Simulation summary

formula & symmetry & system & method & remark & e²qQ/h of ²⁷Al [MHz] & Voronoi spin population of the atom [electrons] \\
\hline
alpha-Al2O3 & R-3c & Ta on Al's site, charge 0, spin 1, about C3 symmetry, nucleus: Al with 6 O at 1.84 to 1.97 Å, 2.85 Å from the atom with the most spin, mean of 3 alike & r2SCAN on HSE06 geometries & - & -2.08 & 0.006 \\
wurtzite aluminium nitride & - & pair made of Zr at the Al position and B at the Al position, charge -1, spin 1, about Cs symmetry, nucleus: Al with 4 N at 1.83 to 1.92 Å, 3.45 Å from the atom with the most spin, mean of 2 alike & DD-PBE0 on HSE06 geometries & sensitive to the k-mesh & -6.00 & 0.015 \\